Compound	Symmetry	System	Theory	Remark	Result
HfN	Fm-3m	free-standing 1.13 nm thick (100) film, 5 atomic layers	RPBE on rescaled r2SCAN geometries	-	DOS at EF 0.319 states/(eV atom)
Al(CH3CH(CH2)CH3)2Cl adsorbed on Al-terminated D023-ZrAl3(110)	-	-	detailed balance with unit sticking on optB88-vdW//rev-vdW-DF2	the same calculation in rev-vdW-DF2 missed its lab check on binding energies; some starts fell apart, so it may be short-lived	desorption rate constant at 200 °C, log10(k/s⁻¹) 1.7; desorption rate constant at 300 °C, log10(k/s⁻¹) 4.7; desorption rate constant at 400 °C, log10(k/s⁻¹) 6.7
rutile GeO2	P4_2/mnm, no. 136	iridium substitutional on germanium, charge 0, spin 1/2, about D2h symmetry	r2SCAN on HSE06 geometries	-	net unpaired spin on all germanium atoms combined -0.01 electrons; net unpaired spin on all iridium atoms combined 0.64 electrons; net unpaired spin on all oxygen atoms combined 0.36 electrons
antipolar orthorhombic Pbca ZrO2 with 3.12% uncompensated O vacancies on the O sites	-	clamped to the polar phase's (001) plane at 0% biaxial strain, in its own lowest orientation, Zr32O62 cell	DFT (r2SCAN)	not checked against measurements	energy above the polar Pca2_1 film -12.3 meV per formula unit
β-phase ZrF4(-111)	-	reaction Zr* + 4 F* + 2 Ga(NMe2)3(g) → Zr vacancy + ZrF2(NMe2)2(g) + 2 GaF(NMe2)2(g) at a top Zr atom (originally bonded to 6 F), 1.80 nm² cell	r2SCAN+rVV10	this method missed its lab check on which materials etch	energy of the overall reaction per atom removed 3.59 eV
baddeleyite-type HfO2	-	titanium substitutional on hafnium neighboring a nitrogen interstitial, net spin 0 μB at charge +1 and 1 μB at charge 0, in a metastable form at charge 0	DFT (r2SCAN)	one charge is never the lowest (negative U); such values missed their lab check	relaxation energy in charge state +1, from the equilibrium geometry of charge state 0 0.85 eV; Huang–Rhys factor on the q = +1 potential energy surface, starting from the q = 0 structure 16; effective phonon energy at charge +1, +1/0 configuration coordinate 46 meV; relaxation energy in charge state 0, from the equilibrium geometry of charge state +1 0.84 eV; Huang–Rhys factor on the q = 0 potential energy surface, starting from the q = +1 structure 16; effective phonon energy at charge 0, +1/0 configuration coordinate 44 meV
amorphous In-Ga oxide (In:Ga = 2:1)	-	O atom (bonded to 3 In and 1 Ga; 2.77 Å from the defect) at an O vacancy holding one H (charge -1; as H on metal; the missing O was bonded to 2 In and 1 Ga; nearest metals In at 1.9 Å, In at 2.0 Å, Ga at 2.8 Å, In at 3.4 Å and In at 3.4 Å)	HSE06 on r2SCAN geometries	such values missed their lab check; a learned potential made the glass; it may ionize in a larger cell; metals trap two of the electrons, and in HSE06 such forms are almost never as stable as charge +1; includes a lasting rearrangement of the glass	C_Q (e²qQ/h) of ¹⁷O 1.83 MHz
a single Nb adatom on W(211)	-	-	DFT (PBEsol)	-	shortest distance to an W atom at the most stable adsorption site 2.52 angstrom; had at the global-minimum site (zero at the clean surface's outermost atom) 1.20 angstrom; Bader charge at the most stable site 0.36 e; abs(μ_spin) on the adatom (Hirshfeld, lowest site) 0.00 μ_B
GaAlAs2 (P-4m2) with C on 12.5% of the Ga sites (1.4×10²¹ cm⁻³)	-	ordered alloy, periodic array of neutral dopants, at the undoped r2SCAN lattice, no spin-orbit coupling	LAK on r2SCAN geometries	not checked against measurements; its carriers are neither clearly free nor bound	calculated average majority-spin in-gap impurity band energy relative to the VBM 1.23 eV; calculated E_bottom(in-gap impurity band, majority spin) − EV 0.66 eV; calculated majority-spin in-gap impurity band maximum above the valence band edge 1.38 eV; electron occupancy of the in-gap impurity band in the majority-spin channel 87 %; C contribution to the majority-spin impurity band in the band gap 21 %; degree of localisation of the majority-spin in-gap impurity band on the atoms neighbouring C 38 %
Nb4N3	I4/mmm, no. 139	lanthanum diffusing by the vacancy mechanism, on Nb's site, paired with a vacancy of Nb	DFT (r2SCAN)	not checked against measurements	impurity–vacancy binding energy (positive if attractive) 0.11 eV
amorphous-phase In2O3	-	In atom (neighbours O at 2.01, 2.10, 2.12 and 2.65 Å; nearest metal In at 3.09 Å; 2.46 Å from the defect) with the most spin in its sphere at an O vacancy holding one H (charge 0; as H on metal; the missing O was bonded to 4 In; nearest metals In at 2.4 Å, In at 2.5 Å, In at 2.5 Å, In at 2.5 Å and In at 2.6 Å)	DFT (r2SCAN)	not checked against measurements; a learned potential made the glass; it may ionize in a larger cell; this method's Ga and In couplings were 30 to 70% too small in two measured radicals; the isotropic part lacks core polarization; this form is never the stable one in HSE06	¹¹⁵In isotropic hyperfine coupling constant 3277 MHz; ¹¹⁵In HFCC (smallest-magnitude principal component) 3197 MHz; principal hyperfine parameter Aii of ¹¹⁵In (second largest in magnitude) 3201 MHz; ¹¹⁵In A-tensor principal value (largest by absolute value) 3432 MHz
α-quartz SiO2(0001) with a geminal-silanol density of 9.7 nm⁻², plus 4.2 HCl/nm²	-	recoil ejection of H2O from the surface, kick along the outward normal to the group H2O as a whole, which has 1 O-Si bond to the surface and whose O lies 3.30 Å below the highest atom, 1.44 nm² cell at 0 K	r2SCAN molecular dynamics	not checked against measurements	outward E_kin of H2O after escape (estimate for 7.402 eV recoil) 0.79 eV; outward E_kin of H2O after escape (estimate for 7.809 eV recoil) 0.86 eV; outward E_kin of H2O after escape (estimate for 8.238 eV recoil) 0.56 eV
Si_2O≡Si• center near the interface in model 2 of HfO2/SiO2 on Si(001)	-	0.5 Å into the Si from interface 1, the upper (001) face of Si against SiO2, total charge 0, reaction: Si• + HF → Si-F + H	LC-ωPBE + transition-state theory with a kT/h prefactor	one path at one site in one model; the released atom ends up bonded, not free; an end point may not be fully relaxed; the reactants have a lower arrangement; not checked against measurements	log10(kf/s⁻¹) with zero-point energy correction at 125 °C -1.8; log10(kf/s⁻¹) with zero-point energy correction at 400 °C 4.4
amorphous In-Zn oxide (In:Zn = 1:5)	-	O atom (bonded to 1 In and 3 Zn; 3.70 Å from the defect) at interstitial H (charge -1; as a hydroxyl; nearest metals Zn at 2.0 Å, Zn at 2.3 Å, Zn at 2.5 Å, Zn at 2.5 Å and Zn at 2.8 Å)	DFT (r2SCAN)	such values missed their lab check; a learned potential made the glass; it may ionize in a larger cell; metals trap two of the electrons, and in HSE06 such forms are almost never as stable as charge +1	C_Q (e²qQ/h) of ¹⁷O 1.64 MHz; electric-field-gradient (EFG) asymmetry η 0.64
MgCp2 adsorbed on bare GaAs(110)	-	coverage 0.74 per nm², intact	r2SCAN+rVV10	partly dissociated, with a bond stretched by over 18%	net Bader charge of the adsorbate 0.22 e; vacuum-level change caused by the adsorbate -0.36 eV
hydroxylated α-Al2O3(0001), with 15.3 bridging OH per nm²	-	reaction O-H* + CoCp(CO)2 → O-Co(CO)2* + CpH (first ligand exchange), 1.37 nm² cell	ωB97M-V//r2SCAN+rVV10	not checked against measurements; other bonds change too	E_rxn (separated products vs. separated reactants) 0.72 eV
aqueous H3O⁺-assisted H2O2 oxidation of the Si-Si bond of Si(SiH3)2(OH)-SiH3, a cluster model for silicon	-	3 further explicit waters, etchant at 1 mol/L, its parts already together, an alternative to the lowest path found, multistep oxidation	ωB97M-V/SMD//B3LYP-D4	this method missed its lab check	ΔG‡(25 °C, largest rise from reactants or any earlier minimum) 123.4 kJ/mol
Cu	Fm-3m, no. 225	(111) cleavage through a layer of substitutional Bi on Cu sites, 9.04 Bi per nm² or 1 per 2 primitive cells of the plane, neutral cell, cut between atomic planes 2.06 Å apart	DFT (r2SCAN)	the guests by themselves already part the crystal	unrelaxed E_sep (opening δ = 2.2 Å) 0.834 J/m²; ideal work of separation (rigid, fully separated) 0.959 J/m²
surface reaction SiH2F2* → SiHF2* + H* over ZrSi2(021), Si-terminated, axes c < a < b	-	-	RPBE//rev-vdW-DF2	DFT didn't follow the whole path	apparent activation energy relative to the gas-phase reactant 0.44 eV
monoclinic Ga2O3	-	silicon substitutional on gallium neighboring a titanium substitutional on gallium, charge +1, spin 1/2, on the Ga site with 4 O at a mean 1.84 Å and the Ga site with 6 O at a mean 2.00 Å, about Cs symmetry, nucleus: Ti with 6 O at 1.96 to 2.14 Å, part of the defect and with the most spin	DD-PBE0 on HSE06 geometries	transition-metal guests' couplings missed their lab check; much of the isotropic part may be the PAW potential's error; the orbital term is left out, and may be large	⁴⁷Ti isotropic hyperfine coupling constant 39.3 MHz
W2C	P-31m	Rh migration by the vacancy mechanism, on W's site, paired with a vacancy of W, rich limits set by the pure elements or spontaneous vacancies, ignoring other compounds	RPBE on r2SCAN geometries	the same calculation in r2SCAN missed its lab check; diffusion in real samples may be far faster	Ea for diffusion, equilibrium cv, W-rich 4.00 eV; Ea for diffusion, equilibrium cv, C-rich 3.95 eV
HfF4(100)	-	reaction Hf* + en(g) → Hf(en)* (en = ethylenediamine) at a top Hf atom (originally bonded to 6 F), 1.52 nm² cell	ωB97M-V//r2SCAN+rVV10	not checked against measurements	ΔE_rxn for the ligand-uptake step -2.98 eV
splitting of Mo(CO)* into Mo* and CO* on the Mo/N-terminated (001) facet of β-Mo2N	-	-	harmonic transition-state theory on RPBE//rev-vdW-DF2	an earlier saddle may be higher	lg(k_fwd/s⁻¹) at 200 °C 11.2; lg(k_fwd/s⁻¹) at 300 °C 11.6; lg(k_fwd/s⁻¹) at 400 °C 11.9; log₁₀(k_−1/s⁻¹), reverse step, per site with θ = 1 for each reacting adsorbate, T = 300 °C 12.5
cubic Y2O3	Ia-3	Bi on Y's site, charge +1, spin 1/2, on the Y site with 6 O at a mean 2.28 Å, about S6 symmetry, nucleus: O with 4 Y at 2.24 to 2.33 Å, 4.7 Å from the atom with the most spin, mean of 6 alike	PBEsol on HSE06 geometries	this charge is never the stable one	¹⁷O isotropic hyperfine coupling constant -1.29 MHz; anisotropic ¹⁷O hyperfine coupling constant b (A∥ = a + 2b) -1.09 MHz; oxygen-17 quadrupole coupling constant (QCC) -0.81 MHz; site spin magnetisation (Voronoi-cell integration) 0.007 electrons
In segregant at the Ti-terminated Ir(111)/TiN(111) coincidence interface	-	one solute atom per 1.02 nm², matched at 16:13 surface cells, rotated by 13.9°, TiN strained by 0.8% and 0.8%	DFT (PBEsol)	the same calculation in r2SCAN missed its lab check; an idealized interface, with no sites tried inside the TiN; the conductor would break within itself first	Rice-Wang change in cleavage work per impurity atom (negative when embrittling), impurity left on the Ir side of the cleaved interface -1.90 eV
gas-phase dissociation ScCl2(OtBu)⁻ → ScCl(OtBu) + Cl⁻	-	-	ωB97M-V//ωB97X-D3(BJ)	not checked against measurements	D(0 K) 2.91 eV
gaseous Mo(vtms)(CO)4	-	name: tetracarbonyl(vinyltrimethylsilane)molybdenum	binary-encounter-Bethe (BEB) theory on G0W0 levels//ωB97X-D3(BJ)	not checked against measurements; a structure keeps a stray imaginary mode	total electron-impact ionization cross section Q_ion(8 eV) 0.164 Å²; total electron-impact ionization cross section Q_ion(10 eV) 1.33 Å²; total electron-impact ionization cross section Q_ion(12 eV) 2.69 Å²; total electron-impact ionization cross section Q_ion(15 eV) 5.64 Å²; total electron-impact ionization cross section Q_ion(20 eV) 13.4 Å²; total electron-impact ionization cross section Q_ion(30 eV) 24.9 Å²
the gas-phase ligand exchange GeH2Cl2 + SiH4 → GeH3Cl + SiH3Cl	-	-	transition-state theory with Eckart tunneling on CCSD(T)//ωB97X-D3(BJ)	not checked against measurements; its basis overbinds saddles with such heavy atoms, so the barrier is probably too low	log10 k at 100 °C (high-pressure limit, k in cm³ molecule⁻¹ s⁻¹) -36.9; log10 k at 200 °C (high-pressure limit, k in cm³ molecule⁻¹ s⁻¹) -31.8; log10 k at 300 °C (high-pressure limit, k in cm³ molecule⁻¹ s⁻¹) -28.4; log10 k at 400 °C (high-pressure limit, k in cm³ molecule⁻¹ s⁻¹) -26.0
β-Ga2O3(-201) capped with amorphous SiO2	-	O atom (bonded to 3 Ga at 1.89 to 1.93 Å; 3.0 Å from the defect's centre; 1.4 Å into the β-Ga2O3 from the interface) at interstitial H (charge -1; 1.1 Å into the β-Ga2O3 from the interface) in a stack	r2SCAN ΔSCF on HSE06 geometries	atoms' shifts narrowly missed their lab check; one small model of the interface; includes a wider rearrangement of the stack; a lower structure may be missing	O 1s core-level shift (CLS) referenced to the same atom in the defect-free cell -0.22 eV
ordered Mg0.25Zn0.75Se	P-43m, no. 215	phosphorus substitutional on magnesium, an ordered alloy	hybrid DFT (HSE06)	-	zero-phonon line for hole capture in charge state 0 1.76 eV; structural relaxation energy after a defect of charge 0 captures a hole 0.98 eV; ⟨ħω⟩ (h⁺ capture, initial q = 0) 19 meV; lower bound on the Huang–Rhys factor S for hole capture in charge state 0 53.0; classical energy barrier for hole capture by multiphonon emission at charge 0 0.15 eV; luminescence peak if a centre of charge 0 captures a hole radiatively 0.78 eV
Ga-Zn-O in the amorphous phase (Ga:Zn at. ratio 1:1)	-	Ga atom (bonded to 4 O; 3.15 Å from the defect) at interstitial H (charge -1; as H on metal; nearest metals Ga at 1.5 Å, Zn at 2.1 Å, Ga at 2.7 Å, Zn at 2.9 Å and Ga at 3.1 Å)	LAK on r2SCAN geometries	such values missed their lab check; a learned potential made the glass; usually not the lowest form at this charge	⁷¹Ga quadrupole coupling C_Q (eQV_zz/h) -11.0 MHz
amorphous form of HfOF2	-	reaction Hf* + PMe3(g) → Hf(PMe3)* at a top Hf atom (originally bonded to 6 F), 1.39 nm² cell	HSE06-D3(BJ)//r2SCAN+rVV10	not checked against measurements; one site of one small amorphous model	ΔE_rxn for the ligand-uptake step -1.33 eV